Simulation summary

gaseous SeCl(NiPr2), name: chloro(diisopropylamido)selenium / ωB97X-D3(BJ) / energy of zero-point vibrations 5.399 eV
transition state for the gas-phase protolysis reaction SiH₂Cl₂ + PH₃ → PH₂SiHCl₂ + H₂, singlet pathway / ωB97X-D3(BJ) / r_H–H (bond being formed) 1.22 angstrom / MBO(H–H) for the bond being formed 0.26
Au on Si's site near the interface of pseudomorphic Si0.75Ge0.25 on Si(001), 2.0 Å into the Si from interface 1, at a site bonded to 4 Si, Fermi level at the VBM of Si0.75Ge0.25, against fcc Au and Si / DFT-HSE06 (remark: one site in one model; a hybrid's energy for a metal is a doubtful reference; not checked against measurements) / defect formation energy in charge state +2 2.28 eV / defect formation energy in charge state +1 1.93 eV / defect formation energy in charge state 0 1.98 eV / defect formation energy in charge state -1 2.34 eV / defect formation energy in charge state -2 3.25 eV
CuCp adsorbed on Al/Cu-terminated θ-CuAl2(101) / rev-vdW-DF2 / total net Bader charge summed over the adsorbate atoms -1.33 e / adsorbate-induced work function change, one adsorbate per 1.41 nm² -0.38 eV / top harmonic vibrational frequency of the adsorbed species 3137 cm-1